MoCl₄(g) → Mo(s) + 2 Cl₂(g) by RPBE//rev-vdW-DF2 (remark: this method missed its lab check, putting depositions too far uphill) → reaction energy without zero-point or thermal corrections 4.31 eV, thermodynamic driving force as ΔG of reaction at 200 °C, each gas at 1 bar 3.83 eV, thermodynamic driving force as ΔG of reaction at 300 °C, each gas at 1 bar 3.74 eV, thermodynamic driving force as ΔG of reaction at 400 °C, each gas at 1 bar 3.65 eV
reaction Ru(acac)3(g) + 57/4 O2(g) → Ru(s) + 9 CO2(g) + 6 CO(g) + 21/2 H2O(g), acac: acetylacetonate by r2SCAN+rVV10//rev-vdW-DF2 (remark: this method missed its lab check, putting depositions too far uphill) → reaction energy without zero-point or thermal corrections -50.37 eV, thermodynamic driving force as ΔG of reaction at 200 °C, each gas at 1 bar -57.79 eV, thermodynamic driving force as ΔG of reaction at 300 °C, each gas at 1 bar -59.29 eV, thermodynamic driving force as ΔG of reaction at 400 °C, each gas at 1 bar -60.78 eV